cubic diamond (carbon), substitutional N impurity paired with a substitutional S impurity (N(C)–S(C)), charge +1, C3v symmetry, atom: the defect's N, with 3 C as neighbours; RPBE at r2SCAN's lattice; Einstein frequency along the stiffest axis (all other atoms fixed): 1016 1/cm
beta-silicon nitride, O in an interstitial position paired with O in an interstitial position (O(i)–O(i)), charge -2, C1 symmetry, atom: the defect's O with the longer distance to its nearest Si, with 3 Si as neighbours; r²SCAN (remark: the defect has a further local mode, which wasn't calculated); Einstein frequency along the stiffest axis (all other atoms fixed): 931 1/cm; Einstein wavenumber along the intermediate principal axis (all other atoms fixed): 578 1/cm; lowest principal Einstein frequency of the atom with the rest of the lattice held fixed: 491 1/cm
silicon-I, Li in an interstitial position (Li(i)), charge +1, Td symmetry, atom: the defect's Li, with 10 Si as neighbours; r²SCAN; Einstein frequency along the stiffest axis (all other atoms fixed): 399 1/cm; Einstein wavenumber along the intermediate principal axis (all other atoms fixed): 399 1/cm; lowest principal Einstein frequency of the atom with the rest of the lattice held fixed: 397 1/cm; highest local vibrational mode (LVM) frequency with only this atom allowed to move (64-site supercell, single-k-point sampling): 401 1/cm
monoclinic HfO2 (P21/c), N on O's site next to Ta on Hf's site, charge 0, at a 4-fold site of O, C1 symmetry, atom: the defect's N, with 1 Ta, 3 Hf and 4 O as neighbours; r²SCAN; Einstein frequency along the stiffest axis (all other atoms fixed): 716 1/cm; Einstein wavenumber along the intermediate principal axis (all other atoms fixed): 557 1/cm; lowest principal Einstein frequency of the atom with the rest of the lattice held fixed: 508 1/cm
4H-silicon carbide (P63mc), C-site O (O(C)), 4H polytype, charge +2, C3v symmetry, atom: the defect's O, with 4 Si as neighbours; HSE06 at r2SCAN's lattice; Einstein frequency along the stiffest axis (all other atoms fixed): 389 1/cm
α-aluminum oxide, Al-site Ca paired with H in an interstitial position (Ca(Al)–H(i)), charge +1, C1 symmetry, atom: the defect's H, with 1 O and 1 Ca as neighbours; r²SCAN; Einstein frequency along the stiffest axis (all other atoms fixed): 3058 1/cm; Einstein wavenumber along the intermediate principal axis (all other atoms fixed): 1363 1/cm; lowest principal Einstein frequency of the atom with the rest of the lattice held fixed: 964 1/cm
alpha-quartz silicon dioxide, Si-site C paired with O-site F (C(Si)–F(O)), charge 0, C1 symmetry, atom: the defect's C, with 3 O as neighbours; r²SCAN; Einstein frequency along the stiffest axis (all other atoms fixed): 1026 1/cm; Einstein wavenumber along the intermediate principal axis (all other atoms fixed): 967 1/cm; lowest principal Einstein frequency of the atom with the rest of the lattice held fixed: 746 1/cm
β-Ga2O3 (C2/m), C on O's site next to C on O's site, charge -1, at a 3-fold site of O, Ci but nearly C2h symmetry, atom: the other of the defect's two C, with 1 C and 3 Ga as neighbours; r²SCAN; Einstein frequency along the stiffest axis (all other atoms fixed): 858 1/cm; Einstein wavenumber along the intermediate principal axis (all other atoms fixed): 729 1/cm; lowest principal Einstein frequency of the atom with the rest of the lattice held fixed: 620 1/cm
sinoite (disilicon dinitride oxide), O-site F (F(O)), charge +1, Cs symmetry, atom: the defect's F, with 2 Si as neighbours; HSE06 at r2SCAN's lattice; Einstein frequency along the stiffest axis (all other atoms fixed): 457 1/cm
alpha-gallium(III) nitride, vacant N site paired with H in an interstitial position (Va(N)–H(i)), charge 0, Cs symmetry, atom: the defect's H, with 2 Ga as neighbours; r²SCAN; Einstein frequency along the stiffest axis (all other atoms fixed): 1774 1/cm; Einstein wavenumber along the intermediate principal axis (all other atoms fixed): 809 1/cm; lowest principal Einstein frequency of the atom with the rest of the lattice held fixed: 747 1/cm
wurtzite aluminum nitride (P63mc), N-on-Al antisite defect (N(Al)), charge 0, Cs symmetry, atom: the defect's N, with 3 N as neighbours; HSE06 at r2SCAN's lattice; Einstein frequency along the stiffest axis (all other atoms fixed): 706 1/cm
zincblende indium(III) phosphide (F-43m), P-on-In antisite defect paired with In-site Si (P(In)–Si(In)), charge +1, Cs symmetry, atom: the defect's Si, with 4 P as neighbours; r²SCAN (remark: the defect has a further local mode, which wasn't calculated; further local modes may be missing); Einstein frequency along the stiffest axis (all other atoms fixed): 383 1/cm; Einstein wavenumber along the intermediate principal axis (all other atoms fixed): 337 1/cm; lowest principal Einstein frequency of the atom with the rest of the lattice held fixed: 322 1/cm
diamond-cubic Ge (Fd-3m), interstitial H, at the measured lattice, charge -1, C3v symmetry, atom: the defect's H, with 1 Ge as neighbours; r²SCAN (remark: the cell may be too small); Einstein frequency along the stiffest axis (all other atoms fixed): 1423 1/cm; Einstein wavenumber along the intermediate principal axis (all other atoms fixed): 743 1/cm; lowest principal Einstein frequency of the atom with the rest of the lattice held fixed: 741 1/cm
rutile GeO2 (P42/mnm), interstitial H, charge +1, Cs symmetry, atom: the defect's H, with 1 O as neighbours; r²SCAN; Einstein frequency along the stiffest axis (all other atoms fixed): 3194 1/cm; Einstein wavenumber along the intermediate principal axis (all other atoms fixed): 1251 1/cm; lowest principal Einstein frequency of the atom with the rest of the lattice held fixed: 905 1/cm
monoclinic zirconium dioxide (P21/c), Zr-site Hf paired with interstitial O (Hf(Zr)–O(i)), charge +2, C1 symmetry, atom: the defect's O, with 2 O and 2 Zr as neighbours; r²SCAN; Einstein frequency along the stiffest axis (all other atoms fixed): 641 1/cm; Einstein wavenumber along the intermediate principal axis (all other atoms fixed): 498 1/cm; lowest principal Einstein frequency of the atom with the rest of the lattice held fixed: 344 1/cm